Relaxed structures from a DFT study of S on Sb's site at the Ga core of the 90° Shockley partial in GaSb (F-43m)

They can include metastable forms and reference structures, such as a clean host or a free molecule. Learned potentials proposed many of the starting structures, and made any amorphous part.

The defect in the dipole's cell (Ga288SSb287, charge -1), relaxed in r2SCAN:
576
Lattice="21.2393 -21.3152 0.0118 23.7565 21.3152 -0.032 0 0 17.3492" pbc="T T T"
Sb 22.152 -18.212 0.009
Sb 16.967 -14.652 0.023
Sb 24.486 -14.664 0.006
Ga 19.473 -13.758 0.024
Sb 11.88 -11.106 0.028
Sb 19.439 -11.094 0.016
Ga 21.947 -10.209 0.011
Sb 21.98 -7.549 0.01
Ga 24.488 -6.659 0.004
Ga 31.885 -6.746 0.004
Ga 9.299 -6.611 0.019
Ga 16.981 -6.65 0.006
Sb 39.171 -4.05 0.006
Sb 17.103 -3.988 0
Sb 24.607 -3.999 0.003
Sb 9.208 -3.939 0.016
Ga 4.148 -3.106 0.024
Ga 19.654 -3.11 0.004
Ga 27.119 -3.098 -0.007
Sb 20.006 -0.463 0.004
Sb 41.302 -0.466 0.02
Ga 1.24 0.442 0.044
Ga 22.524 0.45 -0.009
Sb 38.334 3.037 0.023
Sb 22.851 3.099 -0.001
Sb 15.49 3.235 -0.007
Ga 33.076 3.898 0.045
Ga 25.381 4.003 -0.003
Ga 40.824 3.998 0.011
Ga 17.976 4.056 -0.005
Sb 33.096 6.594 0.013
Sb 18.061 6.688 0
Sb 25.501 6.662 -0.002
Ga 28.027 7.541 0.001
Ga 35.631 7.508 0.007
Ga 20.547 7.569 -0.006
Sb 20.569 10.217 -0.003
Sb 28.063 10.208 0
Ga 15.613 11.056 0.011
Ga 23.059 11.11 -0.008
Ga 30.582 11.093 0.011
Sb 15.577 13.686 0.039
Sb 23.02 13.764 -0.009
Sb 30.555 13.767 0
Ga 18.034 14.622 -0.006
Ga 25.512 14.654 -0.008
Sb 25.41 17.311 -0.012
Ga 20.38 18.194 -0.002
Ga 34.372 -3.281 0.095
Sb 3.782 -0.45 0.108
Ga 8.591 0.418 0.072
Ga 38.759 0.367 0.082
Ga 14.938 0.672 0.34
Sb 34.816 -0.727 0.423
Ga 12.649 0.662 1.331
Sb 13.222 -3.857 2.001
Sb 11.874 3.152 2.037
Sb 30.627 -11.088 2.141
Ga 13.168 -6.549 2.097
Ga 15.852 -3.046 2.144
Sb 31.082 -0.497 2.128
Ga 26.278 0.451 2.115
Ga 7.025 4.054 2.107
Ga 14.283 4.153 2.138
Ga 9.417 7.605 2.102
Sb 18.4 -18.204 2.192
Ga 20.89 -17.303 2.184
Sb 20.756 -14.649 2.183
Sb 28.197 -14.627 2.153
Ga 15.655 -13.804 2.195
Ga 23.244 -13.762 2.178
Sb 15.651 -11.113 2.18
Sb 23.202 -11.107 2.172
Ga 33.128 -10.271 2.157
Ga 10.62 -10.164 2.196
Ga 18.173 -10.212 2.189
Ga 25.695 -10.224 2.161
Sb 33.113 -7.653 2.156
Sb 25.716 -7.569 2.164
Sb 10.629 -7.461 2.183
Sb 18.209 -7.538 2.193
Ga 35.585 -6.781 2.234
Ga 20.738 -6.66 2.182
Ga 28.204 -6.671 2.157
Sb 5.456 -3.969 2.202
Sb 20.862 -3.997 2.188
Sb 28.301 -4.018 2.161
Ga 30.8 -3.153 2.167
Ga 23.392 -3.098 2.172
Ga 37.987 -3.109 2.179
Ga 7.962 -3.022 2.238
Sb 37.421 -0.529 2.181
Sb 16.402 -0.43 2.242
Sb 23.72 -0.448 2.166
Ga 18.894 0.447 2.201
Ga 42.532 0.454 2.164
Sb 34.307 2.984 2.245
Sb 4.599 3.094 2.178
Sb 19.134 3.102 2.167
Sb 26.633 3.101 2.156
Ga 36.962 3.835 2.197
Ga 21.635 4.002 2.166
Ga 29.211 3.957 2.161
Sb 29.296 6.635 2.163
Sb 36.888 6.553 2.173
Sb 21.759 6.658 2.164
Sb 14.352 6.762 2.167
Ga 31.844 7.495 2.198
Ga 16.848 7.57 2.17
Ga 24.261 7.56 2.165
Sb 16.854 10.2 2.177
Sb 24.302 10.22 2.164
Sb 31.867 10.195 2.178
Ga 19.328 11.102 2.165
Ga 26.808 11.114 2.165
Sb 19.284 13.748 2.162
Sb 26.785 13.777 2.165
Ga 21.761 14.642 2.161
Ga 29.293 14.68 2.171
Sb 21.652 17.29 2.154
Ga 24.12 18.193 2.154
Sb 23.795 20.852 2.166
Sb 35.576 -4.163 2.266
Ga 5.09 0.452 2.26
Sb 7.679 -0.356 2.416
Ga 33.579 0.4 2.431
Sb 12.66 -0.383 3.865
Ga 12.072 -2.978 4.227
Ga 38.868 0.421 4.19
Ga 10.667 4.117 4.231
Sb 10.661 6.743 4.248
Sb 24.484 -14.657 4.349
Ga 26.958 -13.768 4.337
Sb 19.453 -11.101 4.349
Sb 26.914 -11.123 4.335
Ga 14.389 -10.162 4.335
Ga 21.959 -10.217 4.344
Ga 29.391 -10.238 4.316
Sb 21.99 -7.559 4.342
Sb 29.387 -7.608 4.325
Sb 14.405 -7.466 4.306
Ga 31.884 -6.816 4.32
Ga 24.496 -6.671 4.336
Sb 31.899 -4.203 4.317
Sb 24.612 -4.012 4.333
Sb 39.215 -4.04 4.332
Ga 27.115 -3.107 4.328
Sb 27.4 -0.457 4.319
Sb 41.396 -0.461 4.349
Ga 29.908 0.413 4.294
Ga 1.256 0.452 4.347
Sb 15.431 3.1 4.28
Sb 22.852 3.104 4.336
Sb 8.205 3.229 4.333
Ga 17.918 3.986 4.334
Ga 25.387 4.002 4.325
Ga 40.861 4.002 4.33
Sb 18.034 6.639 4.335
Sb 25.511 6.668 4.327
Ga 20.523 7.538 4.331
Ga 35.629 7.503 4.34
Ga 13.133 7.613 4.333
Ga 28.039 7.557 4.325
Sb 13.124 10.232 4.333
Sb 20.557 10.191 4.328
Sb 28.085 10.232 4.328
Ga 23.046 11.094 4.333
Ga 30.609 11.14 4.336
Sb 23.009 13.749 4.331
Sb 30.617 13.831 4.332
Ga 18.055 14.632 4.336
Ga 25.499 14.641 4.331
Sb 25.386 17.297 4.328
Ga 20.428 18.2 4.331
Sb 22.134 -18.209 4.364
Ga 24.603 -17.304 4.362
Sb 16.985 -14.652 4.355
Ga 19.49 -13.762 4.354
Sb 11.877 -11.106 4.361
Ga 16.951 -6.609 4.357
Ga 9.383 -6.501 4.363
Sb 17.038 -3.936 4.366
Sb 9.409 -3.789 4.367
Ga 34.339 -3.298 4.438
Ga 4.114 -3.12 4.36
Ga 19.613 -3.086 4.35
Sb 3.765 -0.459 4.362
Sb 19.967 -0.439 4.427
Ga 15.143 0.428 4.39
Ga 22.516 0.453 4.361
Sb 30.439 3.045 4.351
Sb 38.362 3.065 4.352
Ga 33.07 3.864 4.424
Sb 33.096 6.572 4.39
Ga 15.623 11.058 4.35
Sb 15.603 13.682 4.37
Ga 8.792 0.663 4.691
Sb 33.975 -0.697 4.853
Ga 11.07 0.65 5.693
Sb 31.291 -0.615 6.288
Sb 37.782 -0.473 6.416
Sb 11.818 3.138 6.372
Ga 9.432 7.588 6.434
Sb 18.395 -18.203 6.545
Sb 20.752 -14.651 6.531
Sb 28.197 -14.613 6.522
Ga 23.243 -13.764 6.523
Ga 15.704 -13.748 6.517
Sb 15.672 -11.075 6.5
Sb 23.198 -11.109 6.518
Sb 30.637 -11.093 6.48
Ga 10.618 -10.166 6.529
Ga 18.193 -10.199 6.512
Ga 25.691 -10.226 6.51
Ga 33.123 -10.233 6.51
Sb 25.711 -7.573 6.509
Sb 33.116 -7.609 6.512
Sb 10.626 -7.465 6.533
Sb 18.226 -7.536 6.506
Ga 35.607 -6.78 6.549
Ga 20.749 -6.659 6.507
Ga 28.2 -6.684 6.494
Ga 13.164 -6.557 6.497
Sb 5.429 -4.003 6.52
Sb 20.871 -4.002 6.502
Sb 28.282 -4.042 6.498
Sb 13.212 -3.865 6.482
Ga 30.769 -3.192 6.456
Ga 23.4 -3.105 6.499
Ga 37.985 -3.139 6.493
Ga 7.921 -3.049 6.517
Sb 23.731 -0.455 6.512
Ga 26.238 0.471 6.49
Ga 42.599 0.464 6.501
Sb 4.599 3.11 6.525
Sb 19.102 3.092 6.516
Sb 26.615 3.115 6.499
Ga 14.3 4.012 6.464
Ga 21.621 3.987 6.504
Ga 29.177 3.997 6.49
Ga 37.055 3.981 6.518
Sb 21.751 6.649 6.502
Sb 14.332 6.659 6.479
Sb 29.28 6.663 6.501
Sb 36.951 6.653 6.508
Ga 16.819 7.534 6.502
Ga 24.258 7.544 6.497
Ga 31.822 7.533 6.524
Sb 16.844 10.174 6.514
Sb 24.297 10.205 6.5
Sb 31.858 10.219 6.511
Ga 19.326 11.074 6.497
Ga 26.805 11.093 6.499
Sb 19.296 13.719 6.491
Sb 26.773 13.756 6.498
Ga 21.768 14.641 6.505
Ga 29.278 14.651 6.496
Sb 21.669 17.294 6.502
Ga 24.14 18.203 6.507
Sb 23.88 20.87 6.526
Ga 20.89 -17.308 6.55
Sb 35.585 -4.154 6.584
Ga 15.803 -3.007 6.559
Sb 7.336 -0.431 6.612
Ga 4.858 0.449 6.572
Ga 18.658 0.451 6.588
Sb 34.534 3.037 6.592
Ga 7.036 4.071 6.551
Sb 16.053 -0.346 6.742
Ga 35.323 0.464 6.798
Sb 11.068 -0.422 8.198
Ga 30.084 0.426 8.496
Ga 29.412 -10.195 8.644
Sb 14.44 -7.516 8.644
Sb 39.21 -4.09 8.646
Ga 11.711 -3.013 8.554
Sb 27.5 -0.454 8.605
Ga 38.912 0.422 8.595
Sb 30.466 3.072 8.63
Ga 10.686 4.1 8.551
Sb 10.65 6.723 8.601
Ga 13.135 7.567 8.64
Sb 13.127 10.191 8.647
Sb 22.17 -18.204 8.73
Ga 24.652 -17.3 8.726
Sb 24.496 -14.65 8.697
Sb 16.974 -14.642 8.695
Ga 19.481 -13.753 8.695
Ga 26.966 -13.746 8.689
Sb 11.878 -11.098 8.7
Sb 19.442 -11.09 8.689
Sb 26.933 -11.097 8.686
Ga 14.401 -10.196 8.674
Ga 21.949 -10.207 8.683
Sb 29.429 -7.554 8.66
Sb 21.98 -7.548 8.682
Ga 24.488 -6.658 8.673
Ga 31.923 -6.69 8.675
Ga 9.296 -6.61 8.705
Ga 16.978 -6.648 8.678
Sb 17.099 -3.986 8.672
Sb 24.605 -4 8.673
Sb 31.965 -4.044 8.661
Sb 9.206 -3.938 8.714
Ga 4.155 -3.107 8.71
Ga 19.649 -3.109 8.676
Ga 27.113 -3.093 8.656
Sb 19.995 -0.461 8.68
Sb 41.406 -0.464 8.662
Ga 22.514 0.452 8.663
Sb 8.285 3.099 8.712
Sb 22.848 3.101 8.672
Sb 38.355 3.056 8.686
Sb 15.476 3.239 8.695
Ga 33.079 3.889 8.703
Ga 25.379 4.004 8.669
Ga 40.849 4.012 8.679
Ga 17.966 4.057 8.685
Sb 33.097 6.59 8.679
Sb 18.059 6.689 8.675
Sb 25.499 6.664 8.672
Ga 28.025 7.541 8.676
Ga 35.625 7.518 8.669
Ga 20.546 7.569 8.672
Sb 20.569 10.216 8.674
Sb 28.062 10.208 8.675
Ga 15.614 11.052 8.682
Ga 23.06 11.106 8.671
Ga 30.58 11.094 8.684
Sb 15.587 13.684 8.71
Sb 23.024 13.76 8.674
Sb 30.553 13.767 8.673
Ga 18.056 14.588 8.656
Ga 25.517 14.652 8.672
Sb 25.417 17.308 8.675
Ga 20.408 18.185 8.666
Ga 34.471 -3.264 8.797
Sb 3.805 -0.448 8.805
Ga 8.603 0.42 8.752
Ga 1.28 0.453 8.763
Ga 14.935 0.676 9.023
Sb 34.997 -0.68 9.237
Ga 12.644 0.648 10.016
Sb 37.585 -0.645 10.615
Sb 13.226 -3.859 10.682
Sb 11.815 3.131 10.711
Sb 23.199 -11.099 10.848
Sb 30.628 -11.076 10.811
Ga 33.131 -10.275 10.824
Ga 25.688 -10.201 10.842
Sb 33.114 -7.654 10.825
Sb 25.715 -7.551 10.839
Ga 28.208 -6.662 10.826
Ga 13.171 -6.55 10.777
Sb 28.303 -4.009 10.824
Ga 38.003 -3.255 10.832
Ga 23.386 -3.099 10.84
Ga 30.801 -3.138 10.833
Ga 15.854 -3.049 10.821
Sb 31.067 -0.479 10.757
Sb 23.709 -0.448 10.837
Ga 26.26 0.454 10.782
Sb 19.139 3.102 10.846
Sb 26.632 3.101 10.827
Ga 36.93 3.847 10.84
Ga 21.64 4.002 10.844
Ga 29.212 3.953 10.83
Ga 14.24 4.142 10.842
Sb 29.296 6.633 10.835
Sb 36.881 6.562 10.834
Sb 14.341 6.75 10.837
Sb 21.761 6.66 10.841
Ga 9.421 7.622 10.753
Ga 16.842 7.559 10.846
Ga 24.264 7.561 10.841
Sb 24.306 10.222 10.843
Sb 31.867 10.196 10.848
Ga 19.325 11.093 10.844
Ga 26.813 11.117 10.842
Sb 19.282 13.738 10.845
Sb 26.793 13.783 10.844
Ga 21.759 14.636 10.841
Ga 29.304 14.689 10.848
Sb 21.646 17.287 10.838
Ga 24.116 18.189 10.837
Sb 18.389 -18.199 10.872
Ga 20.876 -17.296 10.872
Sb 20.749 -14.643 10.862
Sb 28.216 -14.634 10.865
Ga 15.651 -13.803 10.862
Ga 23.238 -13.752 10.855
Sb 15.647 -11.112 10.852
Ga 10.62 -10.165 10.871
Ga 18.17 -10.212 10.86
Sb 10.633 -7.465 10.86
Sb 18.207 -7.538 10.864
Ga 35.594 -6.817 10.917
Ga 20.734 -6.661 10.853
Sb 5.47 -3.953 10.887
Sb 20.858 -3.998 10.859
Ga 7.977 -2.99 10.946
Sb 16.394 -0.431 10.925
Ga 18.889 0.446 10.882
Ga 42.51 0.461 10.855
Sb 34.281 2.996 10.925
Sb 4.655 3.099 10.916
Ga 7.109 4.035 10.917
Ga 31.842 7.498 10.862
Sb 16.848 10.189 10.851
Sb 23.776 20.849 10.856
Sb 35.566 -4.196 10.984
Ga 5.082 0.451 10.961
Sb 7.677 -0.296 11.112
Ga 33.55 0.414 11.137
Sb 12.643 -0.381 12.553
Ga 12.077 -2.982 12.91
Ga 29.906 0.408 12.949
Ga 38.629 0.429 12.946
Ga 10.573 4.087 12.897
Sb 10.606 6.724 12.915
Sb 22.118 -18.213 13.042
Ga 24.58 -17.298 13.04
Sb 16.963 -14.66 13.028
Sb 24.475 -14.652 13.025
Ga 19.472 -13.766 13.027
Ga 26.947 -13.753 13.012
Sb 11.879 -11.111 13.033
Sb 19.441 -11.104 13.022
Sb 26.904 -11.113 13.01
Ga 14.389 -10.166 13.01
Ga 21.948 -10.217 13.017
Ga 29.385 -10.24 12.989
Sb 21.984 -7.559 13.014
Sb 29.377 -7.612 12.996
Sb 14.409 -7.47 12.982
Ga 31.878 -6.836 12.992
Ga 24.487 -6.661 13.007
Ga 16.954 -6.613 13.032
Ga 9.387 -6.514 13.04
Sb 31.876 -4.222 12.98
Sb 39.188 -4.06 13.045
Sb 24.604 -4.005 13.002
Sb 17.044 -3.94 13.04
Sb 9.423 -3.799 13.049
Ga 4.106 -3.127 13.038
Ga 19.617 -3.089 13.025
Ga 27.108 -3.105 12.991
Sb 3.734 -0.472 13.042
Sb 27.392 -0.454 12.982
Sb 41.215 -0.47 12.957
Ga 1.221 0.445 13.038
Ga 22.521 0.451 13.039
Sb 30.435 3.044 13.026
Sb 15.428 3.096 12.959
Sb 22.861 3.102 13.009
Sb 38.311 3.084 13.004
S 8.242 3.291 13.023
Ga 17.92 3.985 13.01
Ga 25.394 4.001 12.999
Ga 40.834 3.992 12.999
Sb 18.034 6.637 13.011
Sb 25.515 6.667 13.003
Ga 20.524 7.538 13.009
Ga 35.626 7.5 13.014
Ga 13.108 7.569 13.002
Ga 28.042 7.556 12.999
Sb 13.1 10.197 13.005
Sb 20.555 10.191 13.01
Sb 28.088 10.231 13.004
Ga 15.606 11.019 13.026
Ga 23.044 11.093 13.01
Ga 30.612 11.137 13.01
Sb 23.005 13.749 13.012
Sb 30.621 13.829 13.008
Ga 18.038 14.607 13.02
Ga 25.496 14.638 13.009
Sb 25.378 17.292 13.008
Ga 20.391 18.194 13.002
Ga 34.302 -3.296 13.138
Sb 19.972 -0.442 13.102
Ga 15.135 0.426 13.076
Ga 33.054 3.892 13.104
Sb 33.088 6.589 13.06
Sb 15.591 13.645 13.056
Ga 8.824 0.798 13.353
Sb 33.807 -0.701 13.546
Ga 11.108 0.727 14.382
Sb 31.216 -0.67 14.971
Ga 30.739 -3.26 15.133
Sb 4.636 3.095 15.146
Sb 11.785 3.2 15.051
Ga 7.102 4.026 15.1
Ga 14.298 4.036 15.124
Ga 9.43 7.593 15.118
Sb 18.351 -18.213 15.211
Ga 20.848 -17.317 15.21
Sb 20.732 -14.658 15.201
Sb 28.213 -14.645 15.154
Ga 15.697 -13.753 15.198
Ga 23.223 -13.768 15.195
Sb 15.671 -11.079 15.176
Sb 23.184 -11.113 15.19
Sb 30.628 -11.094 15.154
Ga 10.623 -10.177 15.204
Ga 18.19 -10.201 15.19
Ga 25.673 -10.222 15.179
Ga 33.118 -10.248 15.184
Sb 25.694 -7.573 15.179
Sb 33.101 -7.629 15.187
Sb 10.633 -7.476 15.206
Sb 18.227 -7.538 15.182
Ga 35.59 -6.799 15.223
Ga 20.75 -6.66 15.183
Ga 28.185 -6.702 15.168
Ga 13.168 -6.562 15.173
Sb 28.247 -4.059 15.166
Sb 5.438 -3.991 15.191
Sb 20.875 -4.003 15.178
Sb 13.221 -3.869 15.158
Ga 23.404 -3.104 15.176
Ga 37.929 -3.137 15.196
Ga 7.929 -3.021 15.17
Ga 15.813 -3.011 15.234
Sb 23.743 -0.456 15.19
Sb 37.616 -0.48 15.189
Ga 4.846 0.433 15.233
Ga 42.436 0.439 15.164
Ga 26.255 0.466 15.17
Sb 19.117 3.089 15.183
Sb 26.617 3.112 15.176
Ga 21.632 3.987 15.174
Ga 29.175 3.993 15.167
Ga 37.032 3.973 15.213
Sb 21.755 6.649 15.176
Sb 36.946 6.646 15.183
Sb 14.33 6.674 15.157
Sb 29.281 6.661 15.177
Ga 16.824 7.536 15.177
Ga 24.262 7.546 15.172
Ga 31.821 7.534 15.205
Sb 16.842 10.172 15.193
Sb 24.302 10.207 15.174
Sb 31.859 10.219 15.187
Ga 19.32 11.081 15.177
Ga 26.809 11.097 15.173
Sb 19.281 13.728 15.183
Sb 26.78 13.761 15.172
Ga 21.752 14.649 15.177
Ga 29.286 14.659 15.171
Sb 21.642 17.305 15.179
Ga 24.114 18.203 15.176
Sb 23.767 20.863 15.175
Sb 35.543 -4.18 15.267
Sb 7.341 -0.385 15.251
Ga 18.667 0.448 15.262
Sb 34.501 3.068 15.262
Sb 16.062 -0.351 15.418
Ga 35.112 0.471 15.479
Sb 11.057 -0.405 16.859
Ga 11.712 -3.005 17.216
Ga 30.116 0.432 17.22
Ga 24.636 -17.313 17.35
Ga 26.959 -13.769 17.336
Sb 26.918 -11.121 17.333
Ga 29.395 -10.225 17.325
Sb 29.397 -7.59 17.337
Sb 14.443 -7.521 17.321
Sb 31.903 -4.118 17.337
Sb 27.528 -0.457 17.283
Sb 8.287 3.095 17.296
Sb 30.468 3.08 17.31
Ga 10.685 4.114 17.267
Sb 10.649 6.734 17.286
Ga 13.135 7.573 17.326
Sb 13.124 10.196 17.326
Ga 14.403 -10.201 17.351
